DFT results

With ωB97M-V/SMD//B3LYP-D4, we obtain for acetic acid-induced Ga–O scission in Ga(OH)<sub>2</sub>(H<sub>2</sub>O)-OGa(OH)<sub>2</sub>(H<sub>2</sub>O) (a cluster mimicking Ga<sub>2</sub>O<sub>3</sub>) in aqueous medium (3 further explicit waters, etchant at 1 mol/L, a path on which the metal first binds the new group) (remark: this method missed its lab check; the metal has fewer neighbors than in many solids, so may react far more easily than its film; the metal may hold too few waters; ωB97M-V's barriers on metals are below measured ones; forms with a further bridge, which can be much lower, were left out) a gas-phase electronic part of the Gibbs energy barrier at 25 °C of 51.5 kJ/mol, a continuum solvation part of the Gibbs energy barrier at 25 °C of 6.4 kJ/mol, a zero-point part of the Gibbs energy barrier at 25 °C of -10.8 kJ/mol, a thermal enthalpy part of the Gibbs energy barrier at 25 °C of 0.0 kJ/mol and an entropic (-TΔS) part of the Gibbs energy barrier at 25 °C of -1.6 kJ/mol.
With RPBE//rev-vdW-DF2, we obtain for atomic Cl adsorbed on Si-terminated RhSi(011) (MnP structure type, axes b < a < c) (1.58 nm² cell) (remark: not checked against measurements) a mean formation energy per adsorbate (8.8 per nm², against Cl2(g)) of -1.39 eV and a mean formation energy per adsorbate (10.1 per nm², against Cl2(g)) of -1.29 eV.
With DFT (r2SCAN), we obtain for an O atom (bonded to 1 Ga and 2 Zn; 2.87 Å from the defect) at an O vacancy (charge +2; the missing O was bonded to 3 Ga; nearest metals Ga at 2.5 Å, Ga at 2.7 Å, Ga at 3.3 Å, Zn at 3.3 Å and Zn at 3.4 Å) in a-In–Ga–Zn–O with cation ratio In:Ga:Zn = 1:2:1 (remark: not checked against measurements; a learned potential made the glass; includes a lasting rearrangement of the glass; without the cell's charged background, about 0.2 eV higher per unit of positive charge; with the core hole its sign may differ) an initial-state O 1s binding-energy shift (relative to its element's mean in the defect-free film) of -0.39 eV and an initial-state O 1s binding-energy shift (relative to the same atom without the defect) of 0.16 eV.
Calculations on the gas-phase oxidative addition Ru(chd)(CO)2 + SiH4 → RuH(SiH3)(chd)(CO)2 (chd: 1,3-cyclohexadiene) with ωB97X-D3(BJ) (remark: the bond is only partly broken in the product) yield a Si-H distance (broken bond, in the product) of 1.90 Å, a Si-H Mayer bond order (broken bond, in the product) of 0.32, a Ru-Si distance (new bond in the product) of 2.41 Å, a Ru-Si Mayer bond order (new bond in the product) of 0.72, a Ru-H distance (new bond in the product) of 1.64 Å and a Ru-H Mayer bond order (new bond in the product) of 0.57.
With r²SCAN+rVV10, we obtain for the reaction O-BCl2* + H2O → O-BCl(OH)* + HCl (co-reactant's ligand exchange; following O-H* + BCl3 → O-BCl2* + HCl; the grafted B is bonded to one O of the surface) on α-cristobalite SiO<sub>2</sub>(101) with 4.9 Q3 silanols (single Si-OH) per nm² (1.63 nm² cell) a Bader charge of the reacting B atom at the transition state of 2.30 e and a Bader charge of the reacting Cl atom at the transition state of -0.64 e.
Calculations on Si on Hf's site next to Si on Hf's site in monoclinic HfO2 [P21/c] (charge 0, C1 symmetry, local vibrational mode: the highest of 2, mainly a stretch of O-Si) with HSE06 at r²SCAN's lattice (remark: its lab check passed, but had no case like this) yield a harmonic wavenumber of 938 cm-1.
With DFT (PBEsol), we obtain for In-doped wurtzite AlN with In on 8.33% of cation sites ((0001) film at +3% biaxial strain, one quasi-random Al44In4N48 cell, single domain) (remark: the same calculation in r2SCAN+rVV10 missed its lab check) a piezoelectric constant d33,f of a clamped film (along its normal) of 8.09 pm/V.
Calculations on the reaction [C8H17S]* + MoCl5 → Cl* + [C8H17S]MoCl4* at a full inhibitor layer of 1-octanethiol (bound by OctSH → C8H17S* + ½ H2; 5.9 per nm²) on bare Mo(110) (1.54 nm² cell, gas at 10 Pa) with transition-state theory on rev-vdW-DF2//r²SCAN+rVV10 (remark: not checked against measurements; from a constrained structure, not a true saddle; its electronic state is in doubt; the top may be a constrained point on the way into the layer; with estimated vibrations) yield a log10 of the reverse rate constant in s⁻¹ (400 °C) of -9.2.
Calculations on an O atom (bonded to 3 In and 1 Zn; 3.79 Å from the defect) at an O vacancy holding two H (charge +2; as one H on metal and a hydroxyl; the missing O was bonded to 4 In; nearest metals In at 2.1 Å, In at 2.2 Å, In at 2.3 Å, In at 2.3 Å and In at 3.4 Å) in a-In–Ga–Zn–O with cation ratio In:Ga:Zn = 10:1:1 with DFT (r2SCAN) (remark: such values missed their lab check; a learned potential made the glass) yield a quadrupole coupling C_Q of ¹⁷O of -2.15 MHz and a field-gradient asymmetry η of 0.82.
With HISS, we obtain for an O vacancy in amorphous In-Ga oxide (In:Ga = 1:1) (180-atom sample no. 2, Fermi level at the conduction band minimum, against ½O2) (remark: a learned potential made the glass; not checked against measurements; corrected for the glass's own relaxation) a lowest formation energy plus long-range migration barrier (charge +2) of 4.60 eV.
Calculations on an O atom (neighbours Zn at 1.96 Å (which has 4 O), Zn at 2.00 Å (5 O), In at 2.19 Å (6 O), In at 2.31 Å (6 O); H at 2.23 Å; 2.23 Å from the defect) at interstitial H (charge 0; as H on metal; nearest metals Zn at 1.7 Å, In at 2.1 Å, In at 2.5 Å, Zn at 2.9 Å and Zn at 3.0 Å) in amorphous In-Zn oxide (In:Zn = 1:2) with LAK on r²SCAN geometries (remark: a learned potential made the glass; the structure isn't a minimum in HSE06; this form is never the stable one in HSE06) yield an isotropic ¹⁷O hyperfine coupling of -49.0 MHz, a principal ¹⁷O hyperfine value (smallest in size) of -23.0 MHz, a principal ¹⁷O hyperfine value (middle in size) of -24.0 MHz and a principal ¹⁷O hyperfine value (largest in size) of -101 MHz.
With CCSD(T)//ωB97X-D3(BJ), we obtain for the gas-phase ion-pair formation e⁻ + nPr → CH3CH2CH⁺ (rearranged) + H⁻ + e⁻ (parent molecule: propyl radical) (remark: not checked against measurements) a thermochemical threshold energy at 0 K of 10.34 eV.
With r²SCAN+rVV10, we obtain for one H2 molecule in amorphous SiOCN network in which 11% of the atoms are hydrogen (simulation cell Si<sub>40</sub>O<sub>40</sub>N<sub>18</sub>C<sub>10</sub>H<sub>14</sub>) (at one cell's bottleneck, in a ring of 9 Si, 6 N and 3 O atoms, centred 1.67 Å from the nearest atom of the undisturbed glass, closest contact H to H 1.83 Å, at the transition state) (remark: the glass is a bond-switching model) a Bader charge of the molecule of -0.01 e, a bond length in the molecule of 0.748 Å, a largest displacement of an atom of the glass of 0.24 Å and a strain energy of the glass of 0.05 eV.
With RPBE//rev-vdW-DF2, we obtain for *Al(CH<sub>3</sub>)ClF → *Al(CH<sub>3</sub>)Cl + *F on Al<sub>3</sub>Ti(110) (Al-terminated) (remark: this method puts whole depositions too far uphill) a reaction energy (each species adsorbed separately) of 0.39 eV.
Calculations on the gas-phase dissociative ionization e⁻ + SeF3 → SeF2 + F⁺ + 2 e⁻ with CCSD(T)//ωB97X-D3(BJ) (remark: not checked against measurements) yield a thermochemical threshold energy at 0 K of 19.92 eV.
With RPBE//r²SCAN+rVV10, we obtain for the etch reaction MgCl2(s) + CH3OH(g) → MgCl(OCH3)(g) + HCl(g) of MgCl<sub>2</sub> (bulk) [R-3m] (remark: only r2SCAN+rVV10 has a lab check's verdict) an overall reaction energy per atom removed of 2.39 eV.